Simulation summary

With rMS-RPBEl, we obtain for Sc5GaN6 (space group P2/m) a theoretical band gap of 0.59 eV.
Measurements on BaO (Fm-3m) find a band gap of 4.2 eV (single crystal). Calculations on rocksalt BaO with HSE yield a theoretical band gap of 3.32 eV.